Simulation summary

DFT-r2SCAN predicts that monoclinic Al8 Ga2 Pt1 (No. 12) has a reflectance at a wavelength of 450 nm of 76 %, a reflectance at a wavelength of 550 nm of 76 %, a reflectance at a wavelength of 633 nm of 75 % and a reflectance at a wavelength of 650 nm of 75 %.